{"compound": "Zr at the Σ9 (111)/(-1-15)[1-10] ATGB of fcc Cu", "system": "one solute per 1.00 nm² of boundary area", "method": "r2SCAN", "remark": "this method missed its lab check", "segregation energy from a substitutional site in bulk Cu (negative if bound) (most stable site) [eV]": -0.81}
{"compound": "Pt at the Cu(111)/TaN(0001) coincidence interface with N-terminated WC-type TaN", "system": "solute on an Cu site 0.8 Å from the interface, one per 0.66 nm², 4:3 cell match, 30° rotation, TaN strain -0.6% and -0.6%", "method": "r2SCAN", "remark": "not checked against measurements; an idealized interface, with no sites tried inside the TaN", "segregation energy from a substitutional site in bulk Cu (negative if bound) [eV]": 0.96}
{"compound": "Br at the Cu(111)/β-Si3N4(0001) coincidence interface", "system": "most stable interstitial site, one solute atom per 0.50 nm², matched at 9:1 surface cells, rotated by 0°, Si3N4 strained by -0.3% and -0.3%", "method": "r2SCAN", "remark": "not checked against measurements; an idealized interface, with no sites tried inside the Si3N4", "segregation energy from a substitutional site in bulk Cu (negative if bound) [eV]": 0.07}
{"compound": "Cu(111)/double-layer graphene coincidence interface containing Hf", "system": "one solute in every 0.66 nm², 12:13 surface cells coincident, 16.1° twist, graphene lattice strained by -1.5% and -1.5%", "method": "RPBE+D4", "remark": "not checked against measurements; an idealized interface, with no sites tried inside the graphene", "segregation energy from a substitutional site in bulk Cu (negative if bound) (most stable site) [eV]": -0.80}
{"compound": "Ni at the coincidence boundary between Cu (111) and hexagonal wurtzite AlN (000-1) terminated by N", "system": "one solute atom per 0.72 nm², with AlN strained -2.2% and -2.2% to fit a 13:9 surface-cell match at 13.9° rotation", "method": "PBEsol", "remark": "not checked against measurements; an idealized interface, with no sites tried inside the AlN; the cell's two interfaces act on each other across the thin layer", "segregation energy from a substitutional site in bulk Cu (negative if bound) (most stable site) [eV]": -0.05}
{"compound": "Li at the coincidence-site interface formed by joining Cu(111) to Ru(0001)", "system": "Cu site, d = 3.2 Å from interface, 0.72 nm²/solute atom, surface cells 13:12, twist θ = 16.1°, ε(Ru) = -2.7% and -2.7%", "method": "r2SCAN", "remark": "not checked against measurements; an idealized interface, with no sites tried inside the Ru", "segregation energy from a substitutional site in bulk Cu (negative if bound) [eV]": -0.02}
{"compound": "Cl at the Cu(111)/α-Al2O3(0001) coincidence interface with O-terminated α-Al2O3", "system": "one solute atom per 0.72 nm², with Al2O3 strained -4.2% and -4.2% to fit a 13:4 surface-cell match at 13.9° rotation", "method": "RPBE", "remark": "not checked against measurements; an idealized interface, with no sites tried inside the Al2O3; the host has moments that may be an artifact", "segregation energy from a substitutional site in bulk Cu (negative if bound) (most stable site) [eV]": -0.65}